{"formula": "fluorinated (-111)-oriented slab of monoclinic ZrO2 with 18.0 × 10¹⁴ fluorine atoms per cm²", "case": "reaction Zr(Me2amd)2* + F* + H(Me2amd)(g) → Zr(Me2amd)3* + HF(g) (Me2amd = N,N'-dimethylacetamidinate) at a top Zr atom (originally bonded to 6 F; already out on the surface, 6.4 Å from its lattice site), restructured surface, 1.33 nm² supercell", "xc": "RPBE//r2SCAN+rVV10", "remark": "not checked against measurements; includes a rearrangement of the surface; the surface has many rebuilt forms, and lower ones may exist; the surface is metastable, as it has a lower form", "ΔE_rxn for the ligand-uptake step [eV]": 2.04}
{"formula": "SnF4(001) slab", "case": "reaction Sn* + NMe3(g) → Sn(NMe3)* at a top Sn atom (originally bonded to 6 F), in-plane supercell area: 1.65 nm2", "xc": "rev-vdW-DF2//r2SCAN+rVV10", "remark": "not checked against measurements", "ΔE_rxn for the ligand-uptake step [eV]": -1.95}
{"formula": "GaF3(01-12) at its sixfold site", "case": "reaction Ga* + F* + Zn(C2H5)2(g) → Ga(C2H5)* + ZnF(C2H5)(g) at a top Ga atom (originally bonded to 6 F), 2.01 nm² cell", "xc": "RPBE//r2SCAN+rVV10", "remark": "not checked against measurements; a state may be metastable", "ΔE_rxn for the ligand-uptake step [eV]": -0.30}